r2SCAN gives As on Ge's site next to Bi on Ge's site in diamond-cubic Ge in Fd-3m (at the measured lattice, charge 0, atom: Ge with 1 As at 2.44 Å and 3 Ge at 2.45 to 2.46 Å, 2.4 Å from the defect) a net Bader charge on Ge in the ground state of 0.08 e and a Ge Bader charge variation ΔQ with respect to the perfect lattice of 0.08 e.
r2SCAN predicts that P on Ge's site next to a vacancy of O in alpha-quartz GeO2 in P3121 (charge -1, atom: Ge with 3 O at 1.77 to 1.79 Å and 1 Ge at 2.48 Å, 1.4 Å from the defect) (remark: the vacancy's electrons may be shared out unevenly) has a net Bader charge on Ge in the ground state of 1.90 e and a Ge Bader charge variation ΔQ with respect to the perfect lattice of -0.62 e.